Computed values

| crystal | space group | case | functional | remark | result |
|---|---|---|---|---|---|
| CdI2-type MgBr₂ | - | biaxial ε∥ = +1%, (0001) plane | PET-MAD-S 1.6+D3(BJ) (machine-learned potential) | without LO-TO splitting | highest zone-center phonon 316 cm⁻¹ |
| tetragonal TaRhCu₂ | P4/mmm | - | DFT (PBEsol) | - | lowest optical phonon at the zone centre (negative if imaginary) 127.0 cm⁻¹ |
| hexagonal Ru₉Rh | P6̄m2 | - | GFN1-xTB (tight binding) | - | volume 14.1 Å³ per atom |
| AgCrTaO4 | P4322 | - | PBE+U | - | largest spin moment on one atom 3.710 μB |
| MnIn2O4 | Fd-3m | - | r2SCAN meta-GGA | - | magnetic moment 0.00 μB per atom |
| tetragonal La₂Pd₃IrSi₄ | P4mm | - | PET-MAD-S 1.6 (machine-learned potential) | - | lowest optical phonon at the zone centre (negative if imaginary) 69.75 cm⁻¹ |
| orthorhombic WMoGe₂Si₂ | Amm2 | - | PET-OMAD-S (machine-learned potential) | - | lowest optical phonon at the zone centre (negative if imaginary) 108.2 cm⁻¹ |
| trigonal Mo₂S₃Se | P3m1 | -3% [0001] uniaxial strain, lateral dimensions fixed | GFN1-xTB (tight binding) | doubtful: it relaxed to a cell whose proportions differ from the given one's by over 8% | hole mass (harmonic mean over directions) 1.026 m_e; energy relative to the unstrained cell 4.921 meV/atom; uniaxial stress, positive in tension -3.120 GPa |